Computed values

formula  space group  system  method  remark  result
AlHF2 adsorbed on Al-terminated Al3Ta(110)  -  -  detailed balance with unit sticking on RPBE//rev-vdW-DF2  the same calculation in rev-vdW-DF2 missed its lab check on binding energies  log10 k_des(200 °C) in s⁻¹ 1.5; log10 k_des(300 °C) in s⁻¹ 4.2; log10 k_des(400 °C) in s⁻¹ 6.1
reduced-density amorphous InGaZnO₄ (ρ = 5.53 g cm⁻³)  -  In atom (bonded to 5 O; 3.47 Å from the defect) at interstitial H (charge +1; as a hydroxyl; nearest metals Ga at 2.4 Å, In at 2.7 Å, Ga at 2.8 Å, Zn at 2.9 Å and In at 3.5 Å)  LAK on r2SCAN geometries  such values missed their lab check, which had only other elements; a learned potential made the glass  ¹¹⁵In NMR quadrupolar coupling parameter C_Q -254 MHz
Cu in place of one Ni atom in the top plane of the Ni-terminated δ-Ni2Si(100) surface  -  axes b < a < c  rev-vdW-DF2  this method missed its lab check on pure metals  seg. energy (ref. like site at depth 4.4 Å, negative favors this site) -0.58 eV
SiBrCl3 adsorbed on Si/Ti-terminated C54-TiSi2(131) (axes a < b < c)  -  -  r2SCAN+rVV10//rev-vdW-DF2  the same calculation in rev-vdW-DF2 missed its lab check  E_ads (negative if bound) -0.92 eV; formation energy with HCl(g), SiH₄(g), HBr(g) and H₂(g) as reference species -4.18 eV
amorphous oxide with a metal composition of In:Ga:Zn = 10:1:1  -  In atom (bonded to 5 O and 1 H; to 5 O without the defect; 1.97 Å from the defect) at interstitial H (charge -1; as H on metal; nearest metals Zn at 1.8 Å, In at 2.0 Å, In at 2.1 Å, Zn at 3.2 Å and In at 3.3 Å)  r2SCAN meta-GGA  such values missed their lab check, which had only other elements; a learned potential made the glass; usually not the lowest form at this charge  ¹¹⁵In NMR quadrupolar coupling parameter C_Q 225 MHz; η (EFG) 0.20
alpha-quartz SiO₂  P3₂21  Al substitutional on Si complexed with a C substitutional on Si, charge 0, spin 1/2, about C1 symmetry, nucleus: Al with 4 O at 1.70 to 1.84 Å, part of the defect, 3.62 Å from the atom with the most spin  HSE06 hybrid DFT  the isotropic part lacks core polarization  principal ²⁷Al hyperfine coupling of smallest magnitude -0.64 MHz; intermediate-magnitude principal component of A(²⁷Al) 0.67 MHz; ²⁷Al principal hyperfine constant A_ii (largest in magnitude) -0.69 MHz
reaction Mo((CH3)3CN)2(N(CH3)2)2(g) + 8 CH3OH(g) → Mo(s) + 2 HN(CH3)2(g) + 8 HCHO(g) + N2(g) + 8 CH4(g)  -  -  ωB97M(2) with measured sublimation enthalpies  the same calculation in ωB97M-V missed its lab check  ΔH_r at 298 K 2.21 eV
monoclinic Al₇BN₈  Cm  Mo substitutional on Al, chemically ordered alloy, 4b site, 4 N neighbors, mean bond length 1.90 Å  r2SCAN with HSE06 band edges  -  most positive stable charge state 3 e; minimum stable charge q_min -2 e
a shorted capacitor of tetragonal (P4mm) PbTiO3 (001) between Pt(001) electrodes  -  17 cation planes thick, ending in PbO, fcc Pt strained to fit the film, abrupt single-domain model, with Sr in place of all the outermost cations at its top interface, polarized away from the top interface  PBEsol on r2SCAN+rVV10 geometries  not checked against measurements  through-thickness electric field in the film (positive along P, negative against it) -1.8 MV/cm
H-terminated Si dangling bond (Si2O≡Si-H) near the HfO₂/Si(001) interface  -  at a depth of 0.6 Å in Si, measured from interface 2 between its lower (001) face and HfO₂  HSE06 hybrid DFT  one site in one model  total spin magnetisation in charge state 0 0.00 μB
an isolated pair of neutral Kr and Re atoms  -  lowest electronic state found, relative to the separate atoms  scalar-relativistic LDA  not checked against measurements  energy relative to the separated atoms at R = 0.35 Å 9169.8 eV; energy relative to the separated atoms at R = 0.4 Å 6285.1 eV; energy relative to the separated atoms at R = 0.45 Å 4434.6 eV; energy relative to the separated atoms at R = 0.5 Å 3165.2 eV; energy relative to the separated atoms at R = 0.6 Å 1657.1 eV; energy relative to the separated atoms at R = 0.7 Å 935.5 eV
aqueous oxidation of the Si-H bond of Si(SiH3)3-H (a cluster model of silicon) by H2O2 with HF  -  concerted oxidation pathway, 3 extra explicit waters, 1 mol L⁻¹ pre-associated etchant  PBE0-D3(BJ)/SMD//B3LYP-D4  this method missed its lab check; the change with temperature is unreliable; B3LYP-D4 and ωB97M-V disagree, so the saddle may be misplaced  log10 of the per-bond transition state theory rate in s⁻¹ at 80 °C with 1 M preformed etchant complex -7.8
diamond cubic Si  Fd-3m  As on Si's site next to interstitial F, charge +1, spin 1/2, about Cs symmetry, nucleus: Si with 4 Si at 2.34 to 2.36 Å, 5.51 Å from the atom with the most spin, mean of 2 alike  PBEsol on HSE06 geometries  this charge is never the stable one; probably depends on the cell's size  spin-up minus spin-down electron count in the atom's Voronoi cell 0.011 electrons
C₂H₆ on the (101̄5) surface of ruthenium  -  -  rev-vdW-DF2  -  vibrational zero-point energy change accompanying adsorption -0.02 eV; q_Bader(ads) 0.02 e; ΔΦ_ads at an area of 1.35 nm² per adsorbate -0.49 eV; highest harmonic wavenumber of the adsorbate 3030 cm-1
gas-phase reaction GaMe2(nPr) → GaHMe2 + propene  -  -  CCSD(T)//PBE0-D3(BJ)  not checked against measurements  reaction enthalpy at 298 K 102.7 kJ mol⁻¹
Σ11 (77-1)/(-5-57)[1-10] asymmetric tilt grain boundary in fcc Ir  -  -  LAK + Landauer transport  the same calculation in r2SCAN missed its lab check  resistance–area product (RA) 0.584 fΩ m²; average probability that an electron coming from the (771̄) grain is reflected 54.0 %; average probability that an electron coming from the (5̄5̄7) grain is reflected 52.0 %; Landauer conductance divided by cross-sectional area 0.9069 ×10¹⁵ S/m²
amorphous Ga-Zn oxide (Ga:Zn = 5:1)  -  Ga atom (neighbours O at 1.86, 1.88 and 1.88 Å; H at 1.71 Å; nearest metal Ga at 2.74 Å; 1.57 Å from the defect) at an O vacancy holding one H (charge 0; as H on metal; the missing O was bonded to 3 Ga; nearest metals Ga at 1.6 Å, Ga at 1.8 Å, Ga at 2.0 Å, Ga at 3.5 Å and Ga at 3.5 Å)  LAK on r2SCAN geometries  not checked against measurements; a learned potential made the glass; the structure isn't a minimum in HSE06; the isotropic part lacks core polarization; this form is never the stable one in HSE06  A_iso(⁶⁹Ga) 310 MHz; principal value of A(⁶⁹Ga) with the smallest magnitude 271 MHz; principal ⁶⁹Ga HFCC (middle in magnitude) 272 MHz; ⁶⁹Ga hyperfine coupling A_zz (largest-magnitude principal value) 385 MHz
interstitial Te inside the layer in free-standing monolayer 2H-WTe2  -  -  r2SCAN+rVV10 + spin-orbit coupling  an unsure charge correction; such values missed their lab check  ε(-/2-) − E_v 1.43 eV; E_c − ε(-/2-) -0.57 eV; vacuum-referenced (-1/-2) charge transition level -3.16 eV
sapphire (Al₂O₃)  -  Si substitutional on Al complexed with interstitial H, charge +1, spin 1/2, about C1 symmetry, nucleus: Al with 6 O at 1.87 to 2.00 Å and 1 H at 1.91 Å, 1.91 Å from the atom with the most spin  DD-PBE0 on HSE06 geometries  this charge is never the stable one; the isotropic part lacks core polarization  isotropic ²⁷Al HFCC -27.8 MHz; b(²⁷Al) = (A_∥ − A_iso)/2 3.54 MHz
orthorhombic Ni₅Al₃  Cmmm  -  RPBE//rev-vdW-DF2  -  heat of formation at 298 K from harmonic phonons -0.543 eV/atom
Se atom occupying the N lattice site of a freestanding h-BN single layer  -  -  r2SCAN+rVV10  the conduction band edge is a weakly bound state; such values missed their lab check  E_c − ε(+/0) 2.71 eV; E_c − ε(0/-) 1.22 eV
amorphous HfO₂ with 6.7×10¹⁴ OH/cm²  -  reaction C4H10O3P* + H* → C4H10 + HO3P* at a full inhibitor layer of butylphosphonic acid (bound by BuPO3H2 + OH* → PC4H10O3* + H2O; 3.3 per nm²), slab cell with a surface area of 1.19 nm²  r2SCAN+rVV10  one patch of a glass that a learned potential made; other bonds change too  d_TS(H–C) of the bond formed in the reaction 1.26 Å; P–C separation at the saddle point for the bond that breaks 2.10 Å; O–H separation at the saddle point for the bond that breaks 1.47 Å; lower bound on the magnitude of the imaginary vibrational frequency at the transition state 581 cm-1
hexagonal TaN  P6̄m2  vacancy-mediated Ru diffusion, Ta-site substitutional–vacancy pair, vacancy also on the Ta site  r2SCAN meta-GGA  not checked against measurements; activation energies built on it missed their lab check  migration barrier within the (001) plane 3.57 eV; upper bound on the migration barrier for three-dimensional diffusion 4.72 eV; highest transition-state energy among the impurity hops, referenced to the ground-state impurity–vacancy complex 3.19 eV
amorphous Ga₂O₃  -  O atom (bonded to 3 Ga at 1.80 to 2.08 Å), quenched structure 1, no defects  r2SCAN with semicore states  such values missed their lab check; a learned potential made the glass  nuclear quadrupole coupling constant C_Q of ¹⁷O -4.03 MHz